Calculated properties

1. TiCrCo (space group Amm2, orthorhombic): r2SCAN resistivity–mean free path product along the worst axis 22.2 ×10⁻¹⁶ Ω m², spin polarisation of the current -7 %
2. hcp Pd (space group P63/mmc, hexagonal): r2SCAN resistivity–mean free path product along the worst axis 6.30 ×10⁻¹⁶ Ω m², spin polarisation of the current -12 %
3. Ni13Ir3 (space group Amm2, orthorhombic): r2SCAN resistivity–mean free path product along the worst axis 10.8 ×10⁻¹⁶ Ω m², spin polarisation of the current 14 %
4. HgGeS (space group Pmmn, orthorhombic): r²SCAN+rVV10 resistivity–mean free path product along the worst axis 230 ×10⁻¹⁶ Ω m²